crystal	space group	system	theory	formation energy [eV per atom]	expt.
FeSb	P6₃/mmc	spins ferromagnetic	DFT-PBE	0.02	FeSb (P63/mmc): formation enthalpy -10 kJ/mol